Computed values

Calculations on an aluminum substitutional on carbon (2-fold site) in CsC₂N₅ (space group C2/c, monoclinic) (1 of 8 replaced) with DFT (r2SCAN) yield a substitution energy of 2.33 eV. Calculations on a cobalt substitutional on gallium in spinel zinc gallate (space group Fd3̄m, cubic) (1 of 8 replaced) with DFT (LDA) yield a substitution energy of 2.08 eV.